Formula & Space group & expt. & Theory & Result \\
\hline
TiV$_{4}$O$_{6}$ & P$\bar{3}$1m, #162 & - & r²SCAN+U & ρ 5.16 g/cm^3; energy above the lowest-energy combination of other phases 61 meV/atom \\
KBa$_{2}$BrO$_{6}$ & Fm$\bar{3}$m, #225 & - & DFT (r2SCAN) & ρ 5.41 g/cm^3; energy above the lowest-energy combination of other phases 156 meV/atom; cohesive energy of the solid 3.83 eV/atom \\
ZrMoTe$_{2}$S$_{2}$ & P3m1, #156 & - & DFT (r2SCAN) & ρ 5.39 g/cm^3; cohesive energy of the solid 4.67 eV/atom; electronic density of states at the Fermi level N(E$_{F}$) 0.158 per eV per atom \\
ScMg$_{5}$Au$_{4}$ & R$\bar{3}$m, #166 & - & DFT (r2SCAN) & ρ 8.55 g/cm^3; energy above the lowest-energy combination of other phases 21 meV/atom; cohesive energy of the solid 3.23 eV/atom; electronic density of states at the Fermi level N(E$_{F}$) 0.37 per eV per atom \\
WRe$_{5}$B$_{2}$ & Amm2, #38 & - & DFT (r2SCAN) & ρ 18.96 g/cm^3; energy above the lowest-energy combination of other phases 6 meV/atom; cohesive energy of the solid 7.49 eV/atom; electronic density of states at the Fermi level N(E$_{F}$) 0.53 per eV per atom \\
AgO & P21/c & density 7.48 g/cm³ & DFT (r2SCAN) & ρ 7.60 g/cm^3; energy above the lowest-energy combination of other phases -36 meV/atom; cohesive energy of the solid 3.01 eV/atom \\
LiScMo$_{3}$O$_{8}$ & P3m1, #156 & density 5.51 g/cm³ (powder) & DFT (r2SCAN) & ρ 5.53 g/cm^3; energy above the lowest-energy combination of other phases -28 meV/atom; cohesive energy of the solid 5.98 eV/atom \\
SnGe5Te3 & P3m1 & - & r²SCAN+rVV10 & ρ 6.33 g/cm^3; energy above the lowest-energy combination of other phases 176 meV/atom; cohesive energy of the solid 3.39 eV/atom; electronic density of states at the Fermi level N(E$_{F}$) 0.21 per eV per atom \\
NbCoSn & F$\bar{4}$3m, #216 & density 8.54 g/cm³ (MgAgAs type, X-ray density) & DFT (r2SCAN) & ρ 8.62 g/cm^3; energy above the lowest-energy combination of other phases -157 meV/atom; cohesive energy of the solid 5.11 eV/atom \\
AgFePdF6 & R3 & - & r²SCAN+U & ρ 5.00 g/cm^3; energy above the lowest-energy combination of other phases 19 meV/atom \\
silver orthosilicate (Ag$_{4}$SiO$_{4}$) & P4$_{2}$/n, #86 & - & DFT (r2SCAN) & ρ 6.65 g/cm^3; energy above the lowest-energy combination of other phases -9 meV/atom; cohesive energy of the solid 4.17 eV/atom \\
EuAlTeO6 & P312 & - & DFT (r2SCAN) & ρ 6.06 g/cm^3; energy above the lowest-energy combination of other phases -6 meV/atom; cohesive energy of the solid 5.18 eV/atom \\
CdAu$_{2}$O$_{2}$ & C2/c, #15 & - & DFT (r2SCAN) & ρ 10.22 g/cm^3; energy above the lowest-energy combination of other phases 197 meV/atom; cohesive energy of the solid 3.13 eV/atom \\
Zr$_{2}$NCl & P$\bar{3}$m1, #164 & - & r²SCAN+rVV10 & ρ 5.60 g/cm^3; energy above the lowest-energy combination of other phases 18 meV/atom; cohesive energy of the solid 6.31 eV/atom; electronic density of states at the Fermi level N(E$_{F}$) 0.45 per eV per atom \\
demicheleite-(I) (BiSI) & Pnma & density 6.75 g/cm³ (paraelectric phase I, X-ray density) & r²SCAN+rVV10 & ρ 6.59 g/cm^3; energy above the lowest-energy combination of other phases -21 meV/atom; cohesive energy of the solid 2.86 eV/atom \\
Hf$_{6}$NiTe$_{2}$ & P$\bar{6}$2m, #189 & - & DFT (r2SCAN) & ρ 12.53 g/cm^3; cohesive energy of the solid 5.77 eV/atom; electronic density of states at the Fermi level N(E$_{F}$) 0.439 per eV per atom \\
YOs$_{2}$Si$_{2}$ & I4/mmm, #139 & - & r²SCAN+rVV10 & ρ 10.54 g/cm^3; energy above the lowest-energy combination of other phases -91 meV/atom; cohesive energy of the solid 7.01 eV/atom; electronic density of states at the Fermi level N(E$_{F}$) 0.51 per eV per atom \\
K$_{3}$Mn$_{4}$F$_{13}$ & I4/mmm, #139 & - & DFT (r2SCAN) & ρ 3.64 g/cm^3; energy above the lowest-energy combination of other phases 70 meV/atom; cohesive energy of the solid 4.27 eV/atom \\
FePtSb$_{4}$ & P2/m, #10 & - & DFT (r2SCAN) & ρ 9.14 g/cm^3; energy above the lowest-energy combination of other phases 52 meV/atom; cohesive energy of the solid 3.64 eV/atom; electronic density of states at the Fermi level N(E$_{F}$) 0.23 per eV per atom \\
WNi$_{2}$Ir & I4/mmm, #139 & - & DFT (r2SCAN) & ρ 16.14 g/cm^3; cohesive energy of the solid 6.18 eV/atom; electronic density of states at the Fermi level N(E$_{F}$) 0.81 per eV per atom \\
FrCs$_{2}$AgAt$_{4}$ & I$\bar{4}$2m, #121 & - & r²SCAN+rVV10 & ρ 6.18 g/cm^3; energy above the lowest-energy combination of other phases 47 meV/atom \\
Y$_{4}$AsP$_{2}$ & I$\bar{4}$2d, #122 & - & DFT (r2SCAN) & ρ 5.20 g/cm^3; energy above the lowest-energy combination of other phases 113 meV/atom; cohesive energy of the solid 5.21 eV/atom; electronic density of states at the Fermi level N(E$_{F}$) 0.86 per eV per atom \\
Mn$_{2}$Rh$_{4}$PtAlB$_{2}$ & P2/m, #10 & - & DFT (r2SCAN) & ρ 10.07 g/cm^3; energy above the lowest-energy combination of other phases 30 meV/atom; cohesive energy of the solid 5.65 eV/atom; electronic density of states at the Fermi level N(E$_{F}$) 0.20 per eV per atom \\
Fe2As & P21/c & - & DFT (r2SCAN) & ρ 7.45 g/cm^3; energy above the lowest-energy combination of other phases 130 meV/atom; cohesive energy of the solid 4.01 eV/atom; electronic density of states at the Fermi level N(E$_{F}$) 0.22 per eV per atom \\